Computed values

DFT-r2SCAN gives orthorhombic Ga2InScSe6 (space group Imm2, No. 44) a ΔE_f of -0.85 eV/atom.

DFT-r2SCAN predicts that monoclinic LuNbSe4 (space group C2/c, No. 15) has a ΔE_f of -1.23 eV/atom.

DFT-r2SCAN gives In5N2P2Sb (space group R3m) a ΔE_f of 0.00 eV/atom.

rMS-RPBEl predicts that tetragonal BaO6PbTi2 (space group P4/mmm, No. 123) (remark: doubtful: it includes the strain energy of another functional's geometry) has a ΔE_f of -2.56 eV/atom.